- Fe$_3$InN (Pm$\bar{3}$m, cubic), (310) slab: r2SCAN WF 4.1 eV
- Ba$_3$SrBi$_2$RhIrO$_{10}$ (C2, monoclinic): r2SCAN bulk modulus K 87 GPa
- Ba$_2$HfO$_4$ (I4/mmm, tetragonal): r2SCAN bulk modulus K 120 GPa
- SnTe (R3m), (11-20) surface: r2SCAN+rVV10 γ$_{surf}$ 0.4 J/m2
- AgTaF$_8$ (Cmcm, orthorhombic): HSE06 computed bandgap energy 2.8 eV
- AgScV$_2$O$_7$ (P2$_1$/c, monoclinic): HSE06 computed bandgap energy 4.4 eV
- Li10Co(AsO4)4 (Pm): r2SCAN+U crystallographic density D$_x$ 3.37 g/cm³, E$_{hull}$ (compound itself excluded from the hull) 29 meV/atom
- Nb$_5$Se$_8$ (C2/m, monoclinic): r2SCAN+rVV10 layer exfoliation energy 27.5 meV/Å^2
- Cs$_3$Al$_2$H$_3$F$_6$ (P6$_3$/m, hexagonal), (10$\bar{1}$0) slab: band alignment in G0W0 (on r2SCAN's bands) G0W0 ionization potential of the most stable surface 7.19 eV, G0W0 electron affinity of the most stable surface -0.02 eV
- LiCa$_2$Si$_3$ (Fmmm, orthorhombic): r2SCAN bulk modulus K 52 GPa
- GaAl$_2$As$_3$ (P3m1, trigonal): r2SCAN+rVV10 crystallographic density D$_x$ 4.26 g/cm³, E$_{hull}$ (compound itself excluded from the hull) 2 meV/atom, cohesion energy 3.83 eV atom⁻¹
- CaSc22TcSe24S24 (P1): r2SCAN (remark: the magnetic order is undecided) net magnetic moment μ 0.0 μB per atom